formula & symmetry & functional & absorption of a small sphere in water (400 to 700 nm) [μm²/μm³] & absorption of a small sphere in water (700 to 1350 nm) [μm²/μm³] \\
\hline
CuAg$_4$In & P4/mmm & r2SCAN & 19 & 2.0 \\